Simulation summary

At the r²SCAN (our DFT code, on a learned potential's structure, grain ang: 15, mesh ang: 32, relaxed ang: 10) level, the Mo Σ5(310) GB with two S interstitials (sites 1 and 3) shows a segregation energy per defect of -2.42 eV.
According to HSE06 (VASP, on a learned potential's structure, coarse mesh), a Σ5(210) grain boundary in Rh with B in hole 1 and P for its roomy atom has a segregation energy per defect of -1.14 eV.